Computed values

Sc3Cu2Al7 (R-3m, no. 166) / DFT-r2SCAN / mean interband ε″ (800–2500 nm) 30
YPd2In (P63/mmc) / DFT-r2SCAN / ε2^inter(0.5 eV) 84 / ε2^inter(0.75 eV) 27 / ε2^inter(1 eV) 19 / ε2^inter(1.25 eV) 14 / ε2^inter(1.5 eV) 9.7 / ε2^inter(2 eV) 5.8
BaYAgSe3 (P21/m, no. 11) / DFT-r2SCAN / Eg (r2SCAN, no SOC) 1.25 eV
Sr3PdP4 (Immm, no. 71) / DFT-r2SCAN / L* value 62 / a* 1 / CIELAB b* 3 / CIELAB chroma C* 3